Simulation summary

Within PBEsol, Al4N2AsSb (Pmm2) (remark: without LO-TO splitting) is found to have a highest Γ-point phonon frequency of 656 cm-1.
AuIn2 (I4/mcm) was studied in SevenNet-l3i5 (machine-learned potential) (remark: doubtful: it relaxed to a cell whose proportions differ from the given one's by over 8%), where its frequency of the lowest Γ-point optical mode (negative values denote imaginary frequencies) equals 24.91 cm-1.
Within HSE06, ZnMnSn (P4/nmm) (remark: not the ground state) is found to have a shear sound speed (polycrystalline) of 2.200 km/s and a Debye temperature (elastic) of 270.2 K.
Within PBEsol, RbK3SeSO6 (P3m1) is found to have an enthalpy of formation of -1.63 eV per atom.
Al2BAs3 (P3m1) (at 4.5 GPa) was studied in HSE06, where its calculated band-gap energy equals 1.40 eV.
InAl3P2Sb2 (Cm) (-2% biaxial strain in the (001) plane) was studied in GW (G0W0 from r²SCAN), where its calculated band-gap energy equals 1.43 eV.
Au3Ag2In (P-6m2) was studied in rev-vdW-DF2, where its enthalpy of formation equals 0.03 eV per atom.
Ra2LaSbO6 (R-3) (-1.5% uniaxial strain along [11-20]) was studied in r²SCAN (remark: doubtful: the reference from which the result counts may be unsound), where its energy relative to the unstrained structure equals 1.298 meV per atom.